Crystal & System & Method & Remark & Common logarithm of the net per-site reaction rate in s⁻¹ at 250 °C, competition from other reactions ignored & Common logarithm of the net per-site reaction rate in s⁻¹ at 400 °C, competition from other reactions ignored & Common logarithm of the net per-site reaction rate in s⁻¹ at 550 °C, competition from other reactions ignored \\
\hline
a-SiO2 (4.1 OH/nm²) & reaction O-[C4H12NSi]* + MoF6 → O-MoF5* + [C4H12NSi]F at a full inhibitor layer of bis(dimethylamino)dimethylsilane (bound by SiMe2(NMe2)2 + H* → SiC4H12N* + C2H7N; 2.1 per nm²), less one molecule per cell,, at a gas pressure of 10 Pa, in a 1.45 nm² simulation cell & transition-state theory on optB88-vdW//r2SCAN+rVV10 & not checked against measurements; its electronic state is in doubt; one patch of a glass that a learned potential made; the reference layer relaxed to a lower form; the slab has a lower form; with estimated vibrations & -14.4 & -11.1 & -8.9 \\